First-principles data

FeCo3Ge (Cmcm) was studied in DFT (r2SCAN), where its plasma frequency equals 5.68 eV, its rms Fermi velocity equals 5.26 ×10⁵ m/s, its resistivity times mean free path equals 10.4 ×10⁻¹⁶ Ω m², its lowest plasma frequency equals 5.00 eV, its highest plasma frequency equals 6.15 eV and its resistivity times mean free path along best axis equals 8.07 ×10⁻¹⁶ Ω m².